crystal & symmetry & system & functional & remark & result \\
\hline
boron arsenide & #216 & slip by 1/6[11-2] on the (111) plane, slip between the closely spaced atomic planes (glide set) & HSE06 on r2SCAN geometries & not checked against measurements & unstable stacking fault energy γ_usf with relaxation only normal to the slip plane 2615 mJ/m²; GSFE at full slip (normal relaxation only) 51.5 mJ/m² \\
the reaction HCOO* → HCO* + O* on Co(0001) & - & - & harmonic transition-state theory on optB88-vdW//rev-vdW-DF2 & the same calculation in rev-vdW-DF2 missed its lab check on barriers & log10 of the forward rate constant in s⁻¹ at 200 °C 3.4; log10 of the forward rate constant in s⁻¹ at 300 °C 4.9; log10 of the forward rate constant in s⁻¹ at 400 °C 6.0; log₁₀(k_−1/s⁻¹), reverse step, per site with θ = 1 for each reacting adsorbate, T = 300 °C 6.8 \\